First-principles data

When gaseous CdEt2 is calculated with PBE0-D3(BJ), the dipole moment is 0.15 D, the E(HOMO) is -6.25 eV, the computed HOMO/LUMO gap, ΔE$_{H}$-L is 5.82 eV, the zero-point energy (ZPE) is 337.1 kJ/mol, the molar entropy under standard conditions of pressure, 298 K is 386 J/(mol K) and the harmonic frequency of the mode with the highest IR intensity is 3019 1/cm. When the gas-phase ligand exchange Ti(N(CH3)2)4 + SiH2Cl2 → Ti(N(CH3)2)3Cl + SiH2ClN(CH3)2 is calculated with ωB97X-D3(BJ), the R_Ti–N (reacting bond in reactant 1) is 1.90 Å, the Mayer's bond order for the reacting titanium-nitrogen bond in the first-listed reactant is 0.96, the Hirshfeld charge q_Ti in reactant 1 is 0.51 e, the second reactant's reacting Si–Cl bond length is 2.04 Å, the Mayer bond order of the reacting Si-Cl bond in the second reactant is 1.18 and the Hirshfeld partial charge on the Si atom of the second reactant is 0.35 e. When Al on Re's site in Al6Re (Cmcm) is calculated with r²SCAN, the relaxation volume in a 224-site supercell is 3.6 Å3, the nearest defect atom–Al distance is 2.60 Å and the displacement of the Al defect atom from its site center is 0.18 Å. When the 11 O atoms (those within 4 Å of the defect) at an O vacancy holding one H (charge +1; as H on metal; the missing O was bonded to 1 In, 1 Ga and 1 Zn; nearest metals Zn at 1.9 Å, In at 2.2 Å, Zn at 2.7 Å, Ga at 2.9 Å and In at 3.2 Å) in a-InGaZnO$_{4}$ at a low density of 5.24 g/cm³ is calculated with r²SCAN (remark: not checked against measurements; a learned potential made the glass; without the cell's charged background, about 0.2 eV higher per unit of positive charge), the average initial-state O 1s core-level binding energy shift relative to the same atoms in the defect-free structure is 0.09 eV. We ran RPBE//rev-vdW-DF2 on cleavage of hydrogen from surface-bound CH$_{3}$N, with CH$_{2}$N and H both staying adsorbed, on RuAl(100) terminated by aluminum and found that its intrinsic activation energy of the surface step, from the adsorbed reactant is 0.45 eV. When substitutional Bi on the O site in freestanding BiOCl monolayer is calculated with rev-vdW-DF2 (remark: such values missed their lab check), the charge-state transition level (-1/-2) referenced to the VBM is 3.37 eV, the charge-state transition level (-1/-2) under the CBM is -0.61 eV and the defect level ε(-1/-2) with respect to the vacuum level is -4.29 eV. When Ru(C6H6)(chd) adsorbed on Ru(10-11) (chd: 1,3-cyclohexadiene) is calculated with r2SCAN+rVV10//rev-vdW-DF2 (remark: the same calculation in rev-vdW-DF2 missed its lab check on binding energies), the harmonic Gibbs free energy of adsorption at 10 Pa and 200 °C is -0.97 eV, the harmonic Gibbs free energy of adsorption at 10 Pa and 300 °C is -0.68 eV and the harmonic Gibbs free energy of adsorption at 10 Pa and 400 °C is -0.40 eV. We ran r2SCAN+rVV10 on the reaction MoCl5 → MoCl4* + Cl* at a full inhibitor layer of butylphosphonic acid (bound by BuPO3H2 + OH* → PC4H10O3* + H2O; 3.3 per nm²) on amorphous HfO$_{2}$ with 6.7×10¹⁴ OH/cm² (1.19 nm² cell) (remark: not checked against measurements; one patch of a glass that a learned potential made) and found that its ΔE, separated reactants → adsorbed products is -0.35 eV.